Simulation summary

1. oxygen vacancy in low-density amorphous InGaZnO₄ (4.75 g/cm³), 168-atom sample no. 3: r²SCAN + transition-state theory (remark: a learned potential made the glass; not checked against measurements) log10 D (cm²/s) at 100 °C, E_F at the CBM, with trapping in charge state 0 -21.6, log10 D (cm²/s) at 200 °C, E_F at the CBM, with trapping in charge state 0 -17.0, log10 D (cm²/s) at 300 °C, E_F at the CBM, with trapping in charge state 0 -14.0, log10 D (cm²/s) at 400 °C, E_F at the CBM, with trapping in charge state 0 -11.9
2. interstitial H in amorphous Ga-Zn oxide (Ga:Zn = 1:2), 156-atom sample no. 6: HISS + transition-state theory with r²SCAN prefactors (remark: a learned potential made the glass; the activation energy is too high, to judge by measurements; a lower path may be missing) log₁₀(D / cm² s⁻¹) in charge state +1 at 100 °C -18.2, log₁₀(D / cm² s⁻¹) in charge state +1 at 200 °C -14.6, log₁₀(D / cm² s⁻¹) in charge state +1 at 300 °C -12.2, log₁₀(D / cm² s⁻¹) in charge state +1 at 400 °C -10.5
3. V_O in a-In-Ga-O (In:Ga = 1:5), 180-atom sample no. 8: r²SCAN + transition-state theory (remark: a learned potential made the glass; not checked against measurements) log10 D (cm²/s) at 100 °C, E_F at the CBM, with trapping in charge state 0 -21.3, log10 D (cm²/s) at 200 °C, E_F at the CBM, with trapping in charge state 0 -17.1, log10 D (cm²/s) at 300 °C, E_F at the CBM, with trapping in charge state 0 -14.4, log10 D (cm²/s) at 400 °C, E_F at the CBM, with trapping in charge state 0 -12.5